First-principles data

Task: estimate the LDA result for ZrO2, tetragonal, S.G. P42/nmc, cation sites 6.25% Sc and 6.25% V (zero external stress, random alloy modelled by one Zr28Sc2V2O64 SQS) (remark: not checked against measurements).
Answer: shortest edge of the pseudocubic cell 5.021 Å, middle edge of the pseudocubic cell 5.043 Å and longest edge of the pseudocubic cell 5.105 Å

Q: What does HSE06-D3(BJ)//r²SCAN+rVV10 give for the etch step *Hf + *OH + HF(g) → *Hf-F + H2O(g) (HF turning OH into H2O; once the site has reacted with 1 HF) on bare (001) surface of monoclinic HfO2 (A = 1.06 nm² per surface cell) (remark: not checked against measurements; a better way to the gas may need less; the surface is metastable, as it has a lower form)?
A: The desorption energy of the gaseous product is 1.81 eV.

Task: estimate the HSE06 result for interstitial H in amorphous InGaZnO4 of low density (5.24 g/cm³) (168-atom sample no. 8, Fermi level at the conduction band minimum, against ½H2) (remark: a learned potential made the glass; not checked against measurements; includes a lasting rearrangement of the glass).
Answer: formation energy at the most stable site (charge -1, as a hydroxyl beside two trapped electrons) 0.16 eV

Q: What does ωB97M-V//ωB97X-D3(BJ) give for gaseous FeCpH(CO)⁻ (anion of: carbonyl(cyclopentadienyl)hydridoiron)?
A: The ground-state spin multiplicity is 2.

Q: What does ωB97M-V//ωB97X-D3(BJ) give for dissociative ionization of gaseous Mo(CO)3(PH3) by electron impact to give Mo(CO)2(PH3) + CO⁺ + 2 e⁻ (remark: not checked against measurements)?
A: The thermochemical threshold energy at 0 K is 16.03 eV.

Q: What does harmonic transition-state theory on rev-vdW-DF2 give for the dissociation of adsorbed NH2N into adsorbed NH2 and N on Ru(10-15) (remark: this method missed its lab check on barriers)?
A: The log10 of the forward rate constant in s⁻¹ (200 °C) is 10.9, the log10 of the forward rate constant in s⁻¹ (300 °C) is 11.3, the log10 of the forward rate constant in s⁻¹ (400 °C) is 11.6 and the log10 of the backward rate constant in s⁻¹ (300 °C, per site at unit coverages) is -7.0.

Q: What does RPBE give for Cu substituting for Ru at the coincidence interface of RuAl(110) with Si-terminated 3C-SiC(111) (one solute atom per 1.64 nm², matched at 13:20 surface cells, rotated by 16.1°, SiC strained by 0.8% and -1.3%) (remark: the same calculation in r2SCAN missed its lab check; an idealized interface, with no sites tried inside the SiC; includes a transfer of charge that parted faces wouldn't have)?
A: The Rice-Wang change in the work of separation per solute atom (negative if embrittling) (solute on the SiC fracture surface) is 0.89 eV.

Task: estimate the DD-RSH-CAM result for rhenium incorporated on the gallium sublattice in zinc blende GaAs.
Answer: zero phonon line (electron capture at charge +1) 1.29 eV, relaxation energy (electron capture at charge +1) 0.10 eV, emission peak if radiative (electron capture at charge +1) 1.20 eV and emission width at 300 K (electron capture at charge +1) 0.17 eV